{"formula": "Nb2CN", "sg": "P4/nmm, tetragonal", "case": "ε_[001] = +4.5%, uniaxial", "xc": "PBE", "electronic DOS in a window of about ±0.2 eV centered on the Fermi energy [states/eV per atom]": 0.477, "E_strain [meV atom⁻¹]": 31.38, "tension-positive uniaxial stress [GPa]": 16.67}